DFT results

Calculations on Y5Ta2O12 (C2/m) with DFT-PBEsol (remark: doubtful: a missing or small moment may come from starting with too little spin, or none) yield a theoretical band gap of 0.0 eV. Calculations on Cd4Hg3S6Se (R3m) (at 1 GPa) with DFT-PBEsol (remark: without LO-TO splitting) yield a highest zone-center phonon frequency of 297 cm-1. With HSEsol, we obtain for MgLa2Y (P4/mmm) a volume of 33 Å³/atom. Calculations on Mg3ScGaO6 (R3m) with DFT (r2SCAN) yield a lowest optical phonon at the zone centre (negative if imaginary) of 78.93 cm⁻¹, a mean electronic relative permittivity of 3.329, a long-wavelength refractive index (mean over directions) of 1.825 and a birefringence (extraordinary less ordinary index) of -0.060. Calculations on Sr2Co2GaGe (P4mm) with r2SCAN-L (remark: doubtful: it relaxed to a cell whose proportions differ from the given one's by over 8%) yield a density of states within about 0.2 eV of the Fermi level of 0.757 states/eV per atom. With DFT-PBEsol, we obtain for ScGaN2 (R-3m) (ε_[0001] = +2%, uniaxial) a volume of 10 Å³/atom. With mBJ, we obtain for Na2YBiTe4 (P2/m) ((100) plane strained biaxially by +2%, remaining dimensions unchanged) a theoretical band gap of 1.8 eV. Calculations on stannite copper zinc germanium sulfide with hybrid DFT (HSE06) yield a lattice constant a of 5.308 Å, a lattice constant c of 10.73 Å, a density of 4.321 g/cm³, a mean distance to the nearest neighbour of 2.275 Å and a mean distance from Cu to its 4 nearest neighbours of 2.310 Å. Measurements on Cu2ZnGeS4 (I-42m) find a = 5.342 Å (reported as stannite, Cu/Zn disorder likely, X-ray diffraction) and a density of 4.354 g/cm³ (stannite, 300 K, X-ray). Calculations on In2SbBi (P-4m2) with r2SCAN+rVV10 yield a volume of 36 Å³/atom. With DFT (LDA), we obtain for α-Ga4GeO8 (remark: doubtful: it includes the strain energy of another functional's geometry) a formation energy of -2.1 eV/atom. Calculations on Ti2MoGe2 (C2/m) with PET-MAD-S 1.6 (machine-learned potential) (remark: doubtful: the cell is unstable against strain in DFT) yield a shear modulus (Hill average) of 44.44 GPa, a Young's modulus (Hill average) of 119.8 GPa, a Poisson's ratio (Hill average) of 0.348, a longitudinal speed of sound in a polycrystal of 5.207 km/s, a transverse speed of sound in a polycrystal of 2.512 km/s and an elastic Debye temperature of 334.4 K. With DFT-PBEsol, we obtain for IrAl3 (Cmcm) a phonon-limited resistivity at 300 K of 16 μΩ cm.